First-principles data

SiO2 [P6322], -2.4% uniaxial strain along [11-20], other dimensions held by PBEsol -> average electron effective mass 0.56 m0; vs measured: SiO2 (amorphous): electron mass = 0.5 m_e (film, tunnelling effective mass, thermally grown thin oxide, Fowler-Nordheim tunnelling)
EuGaSi [P6_3/mmc], in the EuGaGe lattice by PBEsol -> total magnetic moment per atom 2.3 μB/atom
Ag3Pd3InSb [Imm2], (010)-plane biaxial strain: +2.4%, cell clamped out of plane by PBEsol -> electronic DOS in a window of about ±0.2 eV centered on the Fermi energy 0.392 states/eV per atom, E_strain 16.12 meV atom⁻¹, mean in-plane normal stress in the tension-positive convention 5.855 GPa
Mg5HgS4Se2 [P3m1], (11-20)-plane biaxial strain: -4.5%, cell clamped out of plane by r2SCAN -> hole conductivity effective mass (directional harmonic mean) 0.567 m0, optical transition energy (median) 7.109 eV, E_strain 41.10 meV atom⁻¹, mean in-plane normal stress in the tension-positive convention -6.368 GPa